Simulation summary

crystal & space group & case & method & result \\
\hline
(001) orthorhombic HoCrO$_3$ surface & - & - & r²SCAN & surface energy 1.88 J/m² \\
Li$_4$Sr$_3$La$_5$O$_{12}$ & Pm & - & r2SCAN+rVV10 & formation energy -3.05 eV per atom \\
CoGaSn & F$\bar{4}$3m & nitrogen interstitial & r²SCAN & binding energy of one added N atom -1.33 eV; volume that one added N atom takes up 15.4 Å³; change of the cell's net moment with one N atom added 1.05 μB \\
PbAu$_2$F$_8$ & I$\bar{4}$ & - & r²SCAN & volume 15.3 Å³ per atom \\
chalcopyrite BeGeAs$_2$ & - & - & r2SCAN+rVV10 & shear modulus 59 GPa; Young's modulus 141 GPa \\
MnIr$_7$ & Fm$\bar{3}$m & - & r2SCAN+rVV10 & calculated band gap 0.00 eV \\
pyrite-type MgSe2 & Pa-3 & - & r2SCAN+rVV10 & formation energy -1.00 eV per atom \\
Fe4Ni3 & P-1 & (02-1) surface & r2SCAN+rVV10 & surface energy 2.63 J/m² \\
CuAu6In3 & R-3 & - & r²SCAN & formation energy -0.15 eV per atom \\
La$_3$Au$_4$Al$_4$ & Immm & neutral vacant aluminum site, Al-rich conditions & r²SCAN & formation energy 1.41 eV \\
Mn$_7$Fe & Fm$\bar{3}$m & - & r²SCAN & largest atomic moment 3.84 μB; magnetisation 1.19 T; size of the spin polarisation at Fermi level 84 %; lead of parallel spins over the best other order -178 meV per magnetic atom \\
Pd$_5$SnSi & P4/mmm & - & r²SCAN & shear modulus 65 GPa; Young's modulus 173 GPa \\